RbLiHfF6 [P312]
functional: PBEsol
V/N: 16.9 Å³/atom

C10H16N4O4 [P21/c]
functional: HSE06+D3(BJ)
wavenumber of the lowest-lying optical phonon at the Brillouin zone centre (negative if imaginary): 22.57 cm⁻¹

Cr7Ni intermetallic [Im-3m]
functional: AM05+SOC
electronic DOS in a window of about ±0.2 eV centered on the Fermi energy: 1.105 states/eV per atom
largest local spin magnetic moment μ_spin: 0.404 μB
maximum absolute site-resolved orbital moment m_orb: 0.010 μB

V5RhIn2 [P-4m2]
functional: LDA
electronic DOS in a window of about ±0.2 eV centered on the Fermi energy: 0.771 states/eV per atom

PdNiSn4 intermetallic [P4/mmm], +2.25% uniaxial strain along [001]
functional: SevenNet-l3i5 (machine-learned potential)
V/N: 22.3 Å³/atom

Au3TaS3Te [R3m]
functional: MACE-MPA-0 (machine-learned potential)
V/N: 27.2 Å³/atom

RbAgC2 [P42/mmc]
functional: DD-RSH-CAM
calculated direct gap Eg,dir: 5.226 eV

Cd3Zn3SeTe5 [P2/m]
functional: LDA
electronic DOS in a window of about ±0.4 eV centered on the Fermi energy: 0.375 states/eV per atom